Computed values

At the r2SCAN+rVV10 level, RbBeP (#62) shows a d_NN(Be–P) of 2.12 Å and a d_NN(Rb–Be) of 3.31 Å.

At the r2SCAN level, Zn6InGa8 (#148) shows an interband ε_2 at 3 eV of 9.4 and an interband ε_2 at 5 eV of 1.9.